Computed values

DFT (r2SCAN) predicts that the (01-12) surface of CaGa2Sb2O7 (R32) (remark: perhaps lowered by a distortion) has a surface formation energy of 0.7 J m⁻². r2SCAN+rVV10 predicts that the (130) surface of Ni4GaGe (Pmc21) (no spin) has a surface formation energy of 2.0 J m⁻². DFT (r2SCAN) predicts that the (331) surface plane of half-Heusler FeNbSb (no spin) (remark: may be polar) has a surface formation energy of 2.2 J m⁻². DFT (r2SCAN) gives the (110) surface plane of Cd₄OS₃ (No. 215) a surface formation energy of 0.5 J m⁻². DFT (r2SCAN) gives the (102) surface plane of CuHfSi₂ (No. 129) a surface formation energy of 1.8 J m⁻². DFT (r2SCAN) gives the (10-11) surface of MnFeGa (P63/mmc) a surface formation energy of 1.8 J m⁻². DFT (r2SCAN) predicts that the (10-10) surface plane of D019 Mn₃Ge has a surface formation energy of 1.1 J m⁻². DFT (r2SCAN) gives the (110) surface plane of B2 NiMn a surface formation energy of 2.0 J m⁻². DFT (r2SCAN) gives the (021) surface plane of SnTi₃O₈ (No. 3) a surface formation energy of 1.3 J m⁻². DFT (r2SCAN) gives the (0001) surface of Zr10Ga3Sb3 (P-62m) a surface formation energy of 1.5 J m⁻². DFT (r2SCAN) predicts that the (102) surface plane of Pd₄La₂Ge₃As (No. 99) has a surface formation energy of 1.1 J m⁻². DFT (r2SCAN) predicts that the (100) surface plane of Be₂MgTe₃ (No. 36) has a surface formation energy of 0.3 J m⁻². DFT (r2SCAN) predicts that the (02-27) surface plane of Lu₄Sr₃O₉ (No. 155) has a surface formation energy of 1.1 J m⁻². DFT (r2SCAN) predicts that the (10-12) surface plane of Hf₅Ge₃ (No. 193) has a surface formation energy of 1.9 J m⁻². DFT (r2SCAN) gives the (110) surface plane of L12 AlCu₃ a surface formation energy of 1.7 J m⁻². DFT (r2SCAN) gives the (021) surface plane of Cu₆CaGe₂ (No. 63) a surface formation energy of 1.1 J m⁻². DFT (r2SCAN) predicts that the (112) surface plane of Ga₆IrBa (No. 123) has a surface formation energy of 1.0 J m⁻². DFT (r2SCAN) gives the (310) surface of Fe3Co7 (C2/m) a surface formation energy of 2.7 J m⁻². DFT (r2SCAN) gives the (601) surface plane of Zr₄MgO₉ (No. 12) (remark: may be polar) a surface formation energy of 1.4 J m⁻². DFT (r2SCAN) gives the (01-18) surface plane of AlZnSbTe (No. 160) a surface formation energy of 0.5 J m⁻². DFT (r2SCAN) predicts that the (110) surface plane of BiBaO₃ (No. 221) has a surface formation energy of 0.5 J m⁻². DFT (r2SCAN) predicts that the (110) surface of FeNi4Zn3 (P4/mmm) has a surface formation energy of 2.0 J m⁻². DFT (r2SCAN) predicts that the (13-3) surface of Mg2CdSe3 (Cc) has a surface formation energy of 0.5 J m⁻². DFT (r2SCAN) gives the (111) surface of TiW4 (C2/m) a surface formation energy of 3.2 J m⁻².